r2SCAN+U gives tetragonal Fe2Ba2O5 (space group P4/mmm) a V/N of 14.3 Å³/atom.
r²SCAN predicts that RhPt6Ga (space group Fmmm) has a calculated fundamental gap including spin–orbit effects of 0.00 eV.